Relaxed structures from a DFT study of the ligand transfer F* + SiCl4 → Cl* + SiFCl3, which hands Cl to a top Al atom (originally bonded to 5 F) on α-AlF3(11-20)

They can include metastable forms and reference structures, such as a clean host or a free molecule. Learned potentials proposed many of the starting structures, and made any amorphous part.

A slab (Al32Cl4F96Si), relaxed in r2SCAN+rVV10 with the first 20 atoms held:
133
Lattice="11.8504 0 0 4.3882 11.694 0 0 0 27.5" pbc="T T F"
F 0.965 1.328 6.005
F 8.915 1.521 6.021
F 5.028 4.251 6.004
F 12.96 4.435 6.013
F 9.062 7.156 6.022
F 5.164 7.356 6.008
F 13.143 10.1 6.006
F 9.213 10.267 6
F 6.961 2.878 6.901
F 11.018 5.801 6.902
F 15.077 8.724 6.902
F 7.287 11.648 6.902
Al 1.901 1.391 7.354
Al 7.961 1.445 7.357
Al 5.964 4.315 7.354
Al 12.016 4.366 7.356
Al 10.017 7.234 7.358
Al 4.225 7.288 7.354
Al 8.283 10.21 7.353
Al 14.081 10.161 7.354
F 12.882 2.876 7.973
F 5.095 5.802 7.972
F 9.155 8.726 7.973
F 13.211 11.648 7.973
F 6.495 0.764 8.131
F 3.371 2.07 8.112
F 10.555 3.694 8.144
F 7.423 4.986 8.143
F 2.756 6.61 8.114
F 11.483 7.915 8.132
F 6.823 9.532 8.137
F 15.541 10.84 8.138
F 1.315 0.497 8.754
F 8.549 2.332 8.765
F 5.377 3.421 8.752
F 12.599 5.259 8.755
F 9.429 6.347 8.766
F 4.81 8.182 8.755
F 13.493 9.272 8.758
F 8.874 11.1 8.755
F 10.857 1.421 9.243
F 3.063 4.34 9.206
F 7.119 7.257 9.242
F 11.183 10.186 9.239
Al 3.946 2.852 9.649
Al 9.974 2.91 9.678
Al 8.003 5.769 9.678
Al 14.031 5.828 9.651
Al 6.232 8.747 9.671
Al 12.071 8.697 9.666
Al 16.133 11.625 9.671
Al 10.295 11.676 9.664
F 4.926 1.417 10.117
F 8.988 4.339 10.135
F 13.051 7.262 10.119
F 5.258 10.187 10.129
F 2.537 2.223 10.546
F 3.59 6.456 10.547
F 7.31 0.608 10.58
F 11.372 3.53 10.607
F 6.604 5.148 10.605
F 10.666 8.071 10.58
F 7.641 9.365 10.583
F 14.725 11.008 10.585
F 0.524 0.776 11.149
F 4.557 3.698 11.128
F 13.42 4.981 11.13
F 5.603 7.903 11.15
F 9.344 2.072 11.164
F 8.632 6.608 11.164
F 12.691 9.537 11.156
F 9.675 10.837 11.154
F 6.952 2.878 11.612
F 11.023 5.799 11.612
F 15.071 8.733 11.597
F 7.295 11.641 11.594
Al 1.946 1.398 12.052
Al 7.933 1.446 12.061
Al 5.944 4.294 12.079
Al 12.033 4.385 12.081
Al 10.043 7.232 12.061
Al 4.182 7.281 12.054
Al 8.266 10.21 12.062
Al 14.099 10.164 12.064
F 12.922 2.893 12.502
F 5.056 5.786 12.502
F 9.161 8.723 12.496
F 13.205 11.65 12.497
F 3.393 1.987 12.91
F 2.735 6.693 12.912
F 6.515 0.877 12.987
F 10.627 3.812 13.029
F 7.353 4.866 13.023
F 11.464 7.8 12.984
F 6.858 9.627 12.99
F 15.506 10.746 12.995
F 1.356 0.583 13.556
F 8.53 2.221 13.6
F 5.336 3.474 13.572
F 12.642 5.206 13.572
F 9.446 6.459 13.6
F 4.773 8.096 13.558
F 13.512 9.379 13.602
F 8.853 10.994 13.601
F 11.184 10.186 13.735
F 10.885 1.438 13.77
F 7.092 7.241 13.769
F 3.064 4.34 14.017
Al 3.878 2.769 14.438
Al 9.983 2.896 14.384
Al 7.991 5.782 14.381
Al 2.25 5.91 14.439
Al 6.223 8.734 14.372
Al 12.043 8.711 14.369
Al 16.147 11.641 14.373
Al 10.32 11.659 14.37
F 8.989 4.341 14.817
F 5.259 10.186 14.825
F 4.94 1.383 14.875
F 13.038 7.297 14.876
F 2.607 2.252 15.402
F 3.521 6.427 15.405
F 6.867 0.006 15.727
F 11.097 8.662 15.717
F 10.793 2.909 15.818
F 7.166 5.758 15.807
F 7.115 8.762 15.757
F 15.268 11.621 15.766
Cl 4.757 3.95 16.536
Cl 13.217 4.726 16.533
Si 3.061 4.336 17.655
Cl 2.633 2.728 18.764
Cl 3.485 5.941 18.77

A slab (Al32Cl4F96Si), relaxed in r2SCAN+rVV10 with the first 20 atoms held:
133
Lattice="11.8504 0 0 4.3882 11.694 0 0 0 27.5" pbc="T T F"
F 0.965 1.328 6.005
F 8.915 1.521 6.021
F 5.028 4.251 6.004
F 12.96 4.435 6.013
F 9.062 7.156 6.022
F 5.164 7.356 6.008
F 13.143 10.1 6.006
F 9.213 10.267 6
F 6.961 2.878 6.901
F 11.018 5.801 6.902
F 15.077 8.724 6.902
F 7.287 11.648 6.902
Al 1.901 1.391 7.354
Al 7.961 1.445 7.357
Al 5.964 4.315 7.354
Al 12.016 4.366 7.356
Al 10.017 7.234 7.358
Al 4.225 7.288 7.354
Al 8.283 10.21 7.353
Al 14.081 10.161 7.354
F 12.883 2.877 7.973
F 5.096 5.802 7.973
F 9.154 8.725 7.973
F 13.211 11.648 7.974
F 6.493 0.762 8.127
F 3.365 2.062 8.137
F 10.554 3.693 8.137
F 7.426 4.993 8.133
F 2.758 6.602 8.114
F 11.483 7.912 8.129
F 6.823 9.536 8.142
F 15.546 10.846 8.125
F 1.32 0.502 8.761
F 8.549 2.333 8.763
F 5.375 3.423 8.757
F 12.601 5.257 8.754
F 9.436 6.349 8.766
F 4.811 8.182 8.754
F 13.491 9.27 8.755
F 8.871 11.102 8.755
F 10.863 1.425 9.24
F 3.063 4.328 9.224
F 7.125 7.266 9.242
F 11.176 10.18 9.232
Al 3.952 2.847 9.667
Al 9.975 2.914 9.671
Al 8.008 5.776 9.669
Al 14.031 5.824 9.653
Al 6.229 8.75 9.675
Al 12.067 8.692 9.663
Al 16.133 11.627 9.665
Al 10.295 11.671 9.662
F 4.935 1.414 10.124
F 8.987 4.342 10.128
F 13.052 7.26 10.117
F 5.253 10.19 10.127
F 3.597 6.443 10.541
F 7.321 0.604 10.561
F 2.562 2.22 10.604
F 11.373 3.533 10.598
F 6.602 5.15 10.578
F 10.664 8.069 10.581
F 7.627 9.38 10.597
F 14.717 11.003 10.555
F 13.412 4.976 11.127
F 5.597 7.907 11.149
F 12.681 9.539 11.145
F 0.523 0.768 11.159
F 9.35 2.076 11.156
F 4.57 3.683 11.158
F 8.629 6.61 11.161
F 9.666 10.836 11.154
F 6.957 2.879 11.602
F 11.01 5.797 11.606
F 15.056 8.715 11.57
F 7.293 11.653 11.649
Al 7.941 1.442 12.044
Al 14.101 10.158 12.034
Al 1.921 1.394 12.089
Al 5.976 4.315 12.061
Al 12.021 4.388 12.077
Al 10.041 7.23 12.067
Al 4.174 7.273 12.051
Al 8.266 10.207 12.08
F 12.896 2.889 12.51
F 5.08 5.793 12.491
F 9.156 8.719 12.498
F 13.224 11.654 12.477
F 6.523 0.855 12.944
F 2.742 6.661 12.901
F 15.536 10.732 12.929
F 3.323 1.968 13.05
F 10.61 3.804 13.015
F 7.396 4.882 12.982
F 11.467 7.792 12.984
F 6.856 9.631 13.015
F 4.758 8.102 13.549
F 1.32 0.607 13.619
F 8.513 2.223 13.589
F 5.397 3.53 13.601
F 12.626 5.207 13.562
F 9.44 6.46 13.608
F 13.532 9.398 13.577
F 8.871 10.977 13.615
F 10.855 1.418 13.745
F 11.198 10.173 13.711
F 7.086 7.243 13.779
F 3.041 4.302 13.947
Al 10.355 11.65 14.35
Al 3.987 2.832 14.436
Al 9.968 2.888 14.372
Al 7.983 5.773 14.383
Al 2.251 5.871 14.447
Al 6.2 8.726 14.382
Al 12.077 8.712 14.355
Al 16.078 11.605 14.352
F 4.993 1.386 14.817
F 8.993 4.335 14.823
F 13.105 7.327 14.829
F 5.225 10.186 14.83
F 3.58 6.339 15.355
F 6.927 0.009 15.685
F 11.15 8.665 15.717
F 15.09 11.51 15.667
F 10.819 2.869 15.783
F 7.102 5.7 15.771
F 7.074 8.754 15.777
F 3.263 2.773 15.915
Cl 13.053 4.903 16.494
Cl 14.061 7.74 17.944
Cl 4.147 5.031 18.13
Si 2.279 5.741 18.093
Cl 13.1 5.122 19.708

A slab (Al32Cl4F96Si), relaxed in r2SCAN+rVV10 with the first 20 atoms held:
133
Lattice="11.8504 0 0 4.3882 11.694 0 0 0 27.5" pbc="T T F"
F 0.965 1.328 6.005
F 8.915 1.521 6.021
F 5.028 4.251 6.004
F 12.96 4.435 6.013
F 9.062 7.156 6.022
F 5.164 7.356 6.008
F 13.143 10.1 6.006
F 9.213 10.267 6
F 6.961 2.878 6.901
F 11.018 5.801 6.902
F 15.077 8.724 6.902
F 7.287 11.648 6.902
Al 1.901 1.391 7.354
Al 7.961 1.445 7.357
Al 5.964 4.315 7.354
Al 12.016 4.366 7.356
Al 10.017 7.234 7.358
Al 4.225 7.288 7.354
Al 8.283 10.21 7.353
Al 14.081 10.161 7.354
F 12.882 2.876 7.972
F 5.096 5.802 7.972
F 9.155 8.726 7.973
F 13.211 11.648 7.974
F 6.492 0.761 8.121
F 3.364 2.063 8.138
F 10.556 3.696 8.143
F 7.425 4.992 8.136
F 2.76 6.604 8.12
F 11.484 7.913 8.127
F 6.822 9.535 8.14
F 15.546 10.846 8.126
F 1.32 0.502 8.761
F 8.551 2.334 8.761
F 5.375 3.424 8.758
F 12.602 5.256 8.754
F 9.435 6.348 8.766
F 4.81 8.182 8.755
F 13.492 9.27 8.755
F 8.871 11.103 8.753
F 10.865 1.427 9.241
F 3.065 4.331 9.227
F 7.125 7.266 9.241
F 11.178 10.18 9.23
Al 3.952 2.848 9.668
Al 9.975 2.914 9.674
Al 8.007 5.777 9.671
Al 14.029 5.823 9.658
Al 6.228 8.749 9.675
Al 12.068 8.692 9.661
Al 16.134 11.628 9.665
Al 10.296 11.671 9.657
F 4.936 1.414 10.121
F 8.985 4.342 10.13
F 13.049 7.259 10.118
F 5.253 10.189 10.127
F 7.324 0.608 10.549
F 2.561 2.223 10.604
F 11.367 3.53 10.613
F 6.6 5.157 10.584
F 3.588 6.445 10.555
F 10.666 8.067 10.579
F 7.631 9.382 10.589
F 14.717 11.005 10.556
F 13.407 4.975 11.129
F 5.596 7.905 11.15
F 12.684 9.537 11.145
F 9.669 10.834 11.147
F 0.524 0.769 11.16
F 9.35 2.074 11.156
F 4.571 3.682 11.159
F 8.63 6.611 11.161
F 6.963 2.89 11.601
F 11.004 5.791 11.612
F 15.061 8.719 11.573
F 7.299 11.659 11.644
Al 7.936 1.442 12.035
Al 14.102 10.159 12.035
Al 1.922 1.395 12.089
Al 5.973 4.319 12.065
Al 12.02 4.387 12.089
Al 10.043 7.232 12.064
Al 4.173 7.278 12.062
Al 8.268 10.209 12.073
F 12.902 2.89 12.516
F 5.068 5.791 12.497
F 9.156 8.719 12.494
F 13.217 11.65 12.473
F 6.503 0.863 12.915
F 2.74 6.685 12.929
F 15.534 10.736 12.93
F 3.324 1.974 13.047
F 7.379 4.895 12.998
F 11.468 7.794 12.984
F 6.851 9.635 12.993
F 10.627 3.798 13.056
F 1.323 0.605 13.618
F 8.503 2.207 13.582
F 5.392 3.53 13.604
F 12.635 5.223 13.553
F 9.45 6.466 13.607
F 4.768 8.104 13.557
F 13.54 9.384 13.579
F 8.871 10.977 13.608
F 11.202 10.182 13.665
F 10.863 1.42 13.766
F 7.083 7.244 13.772
F 3.04 4.311 13.979
Al 12.073 8.73 14.345
Al 10.363 11.652 14.328
Al 3.986 2.827 14.439
Al 9.941 2.869 14.391
Al 7.999 5.79 14.387
Al 6.221 8.737 14.375
Al 16.084 11.6 14.357
Al 2.241 5.887 14.467
F 5.001 1.382 14.816
F 8.966 4.323 14.803
F 5.237 10.183 14.83
F 13.048 7.311 14.87
F 3.539 6.351 15.406
F 6.98 0.032 15.63
F 7.153 8.809 15.73
F 11.153 8.766 15.711
F 15.101 11.49 15.673
F 7.211 5.8 15.83
F 3.243 2.737 15.907
F 10.667 2.789 15.865
Cl 13.065 4.678 16.464
Cl 10.171 6.164 17.215
Si 12.047 5.844 17.86
Cl 13.063 7.548 18.137
Cl 12.025 4.727 19.529

A slab (Al32Cl4F96Si), relaxed in r2SCAN+rVV10 with the first 20 atoms held:
133
Lattice="11.8504 0 0 4.3882 11.694 0 0 0 27.5" pbc="T T F"
F 0.965 1.328 6.005
F 8.915 1.521 6.021
F 5.028 4.251 6.004
F 12.96 4.435 6.013
F 9.062 7.156 6.022
F 5.164 7.356 6.008
F 13.143 10.1 6.006
F 9.213 10.267 6
F 6.961 2.878 6.901
F 11.018 5.801 6.902
F 15.077 8.724 6.902
F 7.287 11.648 6.902
Al 1.901 1.391 7.354
Al 7.961 1.445 7.357
Al 5.964 4.315 7.354
Al 12.016 4.366 7.356
Al 10.017 7.234 7.358
Al 4.225 7.288 7.354
Al 8.283 10.21 7.353
Al 14.081 10.161 7.354
F 12.883 2.877 7.973
F 5.094 5.802 7.972
F 9.156 8.725 7.973
F 13.214 11.648 7.974
F 6.493 0.76 8.113
F 3.366 2.072 8.123
F 10.555 3.691 8.147
F 7.426 4.991 8.14
F 2.76 6.609 8.127
F 11.482 7.907 8.143
F 6.82 9.531 8.125
F 15.543 10.839 8.135
F 8.877 11.106 8.743
F 1.313 0.502 8.758
F 8.541 2.336 8.76
F 5.376 3.426 8.756
F 12.601 5.255 8.76
F 9.439 6.348 8.769
F 4.816 8.178 8.756
F 13.498 9.269 8.76
F 10.853 1.418 9.244
F 3.064 4.341 9.231
F 7.129 7.263 9.239
F 11.194 10.182 9.221
Al 10.304 11.675 9.649
Al 3.951 2.849 9.659
Al 9.96 2.902 9.682
Al 8.014 5.776 9.675
Al 14.026 5.826 9.664
Al 12.074 8.697 9.671
Al 6.242 8.754 9.662
Al 16.128 11.622 9.668
F 4.928 1.413 10.112
F 8.985 4.34 10.137
F 13.052 7.262 10.127
F 5.258 10.186 10.121
F 7.319 0.607 10.553
F 2.538 2.235 10.564
F 11.362 3.534 10.598
F 6.605 5.158 10.588
F 3.584 6.459 10.564
F 10.683 8.076 10.611
F 7.651 9.374 10.566
F 14.728 11.003 10.592
F 4.565 3.689 11.148
F 5.618 7.913 11.146
F 9.687 10.815 11.11
F 0.508 0.765 11.156
F 9.324 2.058 11.157
F 13.401 4.988 11.155
F 8.645 6.611 11.168
F 12.697 9.53 11.162
F 6.943 2.879 11.601
F 15.084 8.739 11.609
F 7.278 11.649 11.552
F 11.03 5.813 11.655
Al 1.929 1.384 12.045
Al 4.207 7.294 12.047
Al 8.283 10.239 12.042
Al 7.9 1.428 12.07
Al 5.969 4.309 12.061
Al 12.002 4.361 12.081
Al 10.042 7.248 12.091
Al 14.099 10.169 12.072
F 12.892 2.867 12.496
F 5.079 5.799 12.487
F 9.147 8.735 12.503
F 13.189 11.637 12.498
F 6.461 0.833 12.923
F 2.773 6.717 12.945
F 6.851 9.653 12.945
F 3.364 1.941 12.952
F 10.586 3.784 13.003
F 7.376 4.884 12.999
F 15.501 10.74 13.024
F 11.432 7.815 13.072
F 8.866 11.083 13.503
F 1.353 0.601 13.588
F 8.505 2.239 13.569
F 5.384 3.53 13.598
F 12.604 5.133 13.615
F 9.441 6.463 13.625
F 4.79 8.084 13.572
F 13.519 9.376 13.609
F 3.057 4.321 13.724
F 7.09 7.243 13.746
F 10.829 1.393 13.795
F 11.124 10.132 13.883
Al 6.267 8.752 14.332
Al 3.925 2.832 14.358
Al 9.953 2.884 14.383
Al 2.236 5.816 14.359
Al 7.987 5.776 14.387
Al 12.102 8.711 14.441
Al 16.15 11.638 14.399
Al 10.339 11.686 14.442
F 8.95 4.323 14.83
F 13.067 7.22 14.832
F 5.266 10.159 14.817
F 4.945 1.448 14.88
F 7.273 0.422 15.369
F 7.273 8.86 15.642
F 2.915 2.74 15.659
F 10.871 2.979 15.746
F 7.185 5.839 15.821
F 9.46 10.752 15.908
F 15.433 11.679 15.876
Cl 3.546 5.956 16.009
F 11.487 8.793 15.967
Cl 7.072 11.587 17.349
Si 8.936 10.873 17.464
Cl 5.784 0.487 18.33
Cl 9.064 9.055 18.26

A slab (Al32Cl4F96Si), relaxed in r2SCAN+rVV10 with the first 20 atoms held:
133
Lattice="11.8504 0 0 4.3882 11.694 0 0 0 27.5" pbc="T T F"
F 0.965 1.328 6.005
F 8.915 1.521 6.021
F 5.028 4.251 6.004
F 12.96 4.435 6.013
F 9.062 7.156 6.022
F 5.164 7.356 6.008
F 13.143 10.1 6.006
F 9.213 10.267 6
F 6.961 2.878 6.901
F 11.018 5.801 6.902
F 15.077 8.724 6.902
F 7.287 11.648 6.902
Al 1.901 1.391 7.354
Al 7.961 1.445 7.357
Al 5.964 4.315 7.354
Al 12.016 4.366 7.356
Al 10.017 7.234 7.358
Al 4.225 7.288 7.354
Al 8.283 10.21 7.353
Al 14.081 10.161 7.354
F 12.884 2.877 7.973
F 5.096 5.802 7.972
F 9.155 8.726 7.973
F 13.211 11.648 7.974
F 6.494 0.764 8.13
F 3.364 2.062 8.141
F 10.552 3.689 8.131
F 7.424 4.988 8.145
F 2.758 6.605 8.114
F 11.483 7.916 8.128
F 6.824 9.535 8.141
F 15.545 10.843 8.129
F 4.813 8.183 8.75
F 1.318 0.502 8.76
F 8.548 2.333 8.762
F 5.378 3.423 8.759
F 12.602 5.258 8.751
F 9.437 6.348 8.767
F 13.492 9.272 8.757
F 8.871 11.102 8.755
F 10.86 1.42 9.24
F 3.07 4.333 9.222
F 7.128 7.262 9.241
F 11.181 10.187 9.233
Al 14.031 5.826 9.649
Al 3.955 2.852 9.671
Al 9.975 2.91 9.669
Al 8.012 5.775 9.677
Al 6.232 8.747 9.673
Al 12.068 8.695 9.661
Al 16.133 11.624 9.667
Al 10.293 11.673 9.665
F 4.931 1.414 10.126
F 8.994 4.34 10.13
F 13.047 7.26 10.114
F 5.254 10.187 10.127
F 7.31 0.614 10.57
F 2.561 2.227 10.605
F 11.382 3.533 10.576
F 6.62 5.151 10.61
F 3.585 6.447 10.551
F 10.663 8.083 10.582
F 7.631 9.376 10.596
F 14.719 11.002 10.566
F 13.421 4.973 11.118
F 5.594 7.897 11.133
F 12.677 9.537 11.149
F 0.522 0.765 11.16
F 9.346 2.069 11.154
F 4.581 3.684 11.162
F 8.634 6.612 11.166
F 9.665 10.834 11.155
F 6.965 2.892 11.64
F 11.019 5.812 11.571
F 15.042 8.711 11.567
F 7.29 11.652 11.646
Al 14.095 10.153 12.041
Al 1.919 1.397 12.085
Al 7.937 1.439 12.055
Al 5.973 4.322 12.089
Al 12.021 4.396 12.055
Al 10.051 7.235 12.062
Al 4.173 7.28 12.052
Al 8.265 10.205 12.081
F 12.883 2.889 12.504
F 5.071 5.8 12.49
F 9.16 8.716 12.505
F 13.207 11.639 12.481
F 6.514 0.859 12.963
F 10.585 3.816 12.954
F 2.759 6.676 12.954
F 11.473 7.788 13.002
F 6.859 9.623 13.009
F 15.518 10.726 12.953
F 3.317 1.959 13.051
F 7.358 4.893 13.068
F 12.606 5.243 13.518
F 4.777 8.157 13.498
F 1.324 0.606 13.618
F 8.527 2.201 13.594
F 5.365 3.534 13.619
F 9.461 6.45 13.598
F 13.529 9.379 13.589
F 8.867 10.981 13.612
F 10.845 1.405 13.704
F 7.056 7.217 13.845
F 11.193 10.168 13.752
F 2.978 4.275 13.894
Al 10.004 2.891 14.325
Al 3.953 2.837 14.445
Al 8.039 5.793 14.432
Al 6.207 8.737 14.395
Al 12.082 8.701 14.377
Al 16.091 11.616 14.356
Al 10.338 11.657 14.368
Al 2.237 5.832 14.469
F 4.952 1.386 14.84
F 8.985 4.283 14.81
F 5.203 10.18 14.841
F 13.115 7.301 14.884
F 11.005 2.976 15.64
F 6.912 0.04 15.701
Cl 3.979 6.276 15.692
F 7.156 8.875 15.733
F 15.179 11.638 15.726
F 11.186 8.664 15.758
F 3.215 2.835 15.919
F 13.147 4.96 15.951
F 7.49 5.913 15.974
Cl 10.61 5.7 17.206
Si 12.495 5.088 17.464
Cl 12.68 3.294 18.301
Cl 13.567 6.483 18.41
